{"formula": "ZrSnTe4", "sg": "P-3m1", "xc": "r2SCAN+D3(BJ)", "lowest zone-center optical phonon frequency (negative if imaginary) [cm^-1]": 19.61}
{"formula": "orthorhombic LiBiZr2Se6", "sg": "No. 25", "xc": "DFT-PBEsol", "remark": "doubtful", "electron effective mass [m_0]": 0.52}
{"formula": "trigonal PbSbAsO6", "sg": "No. 149", "case": "(0001) in-plane biaxial strain of -2.4%", "xc": "DFT-PBEsol", "cell parameter a [Å]": 5.027, "c-axis lattice parameter [Å]": 5.546, "D_calc [g/cm^3]": 6.838, "average nearest-neighbor distance [Å]": 1.948, "shortest Sb nearest-neighbour distance [Å]": 1.985, "distance from antimony to the furthest atom in its first coordination sphere [Å]": 1.985}
{"formula": "tetragonal NiRu2", "sg": "No. 139", "xc": "MACE-MPA-0 (machine-learned potential)", "bulk modulus [GPa]": 251}
{"formula": "fluorite-type platinum dialuminide", "case": "in the PtGa2 lattice", "xc": "DFT-PBEsol", "D(E) averaged from about 0.2 eV below to about 0.2 eV above EF [states/eV per atom]": 0.395, "mean Fermi velocity ⟨vF⟩ [10⁵ m/s]": 10.00, "isotropic shear modulus μ (Hill approximation) [GPa]": 40.90, "isotropic Young's modulus in the Voigt–Reuss–Hill (VRH) scheme [GPa]": 111.1, "elastic stiffness constant C11 [GPa]": 176.1, "elastic stiffness constant C12 [GPa]": 107.6}
{"formula": "tetragonal Cu3AuBr4", "sg": "No. 139", "xc": "DFT-PBE", "remark": "doubtful", "D(E) averaged from about 0.2 eV below to about 0.2 eV above EF [states/eV per atom]": 0.214}
{"formula": "monoclinic SnGeSiS6", "sg": "No. 9", "case": "(001) in-plane biaxial strain of -2%", "xc": "DFT-PBE", "strain energy Es [meV/atom]": 2.432, "mean biaxial stress (tension positive) [GPa]": -0.688}
{"formula": "CsCl-type InRh", "sg": "Pm-3m", "case": "on the lattice of ZrRh", "xc": "DFT-PBEsol", "D(E) averaged from about 0.2 eV below to about 0.2 eV above EF [states/eV per atom]": 0.604, "mean Fermi velocity ⟨vF⟩ [10⁵ m/s]": 3.871}